Calculations on the zirconium titanium nitride Zr$_3$TiN (Pm$\bar{3}$m, No. 221) with DFT-HSE06 yield a computed band gap of 0.0 eV.